Computed values

With r2SCAN+rVV10, we obtain for hydroxylated wurtzite-structure ZnO(0001) with 5.6 bridging OH per nm², following replacement of 3.7 OH per nm² with Br (1.08 nm² surface cell) (remark: from a provisional projection; the polar slab has an unscreened field) a mean Br-Zn ICOHP (added Br bonded to 2 Zn) of -1.36 eV and a mean Br-Zn bond order ICOBI (added Br bonded to 2 Zn) of 0.24.